First-principles data

* Al1 Ga2 P2 Sb1 in I-4m2: PET-OMAD-S (machine-learned potential) bulk elastic modulus 68 GPa
* LiLa in P4/mmm: DFT (PBEsol) bulk elastic modulus 25 GPa
* Cu4ICl3 in P-43m: PET-OMAD-S (machine-learned potential) bulk elastic modulus 57 GPa
* Al3 Co1 Cu1 in P3m1: PET-OMat-S (machine-learned potential) bulk elastic modulus 120 GPa
* C2 Nb1 Ta1 in P4/mmm: PET-OMAD-S (machine-learned potential) bulk elastic modulus 290 GPa
* Ta1 Ti1 W2 in P4/mmm: EAM (force field) bulk elastic modulus 219 GPa
* Li2AuGa in F-43m: DFT (PBEsol) bulk elastic modulus 70 GPa
* AlB2-type niobium diboride in P6/mmm, at 4 gigapascals: DFT (PBEsol) bulk elastic modulus 319 GPa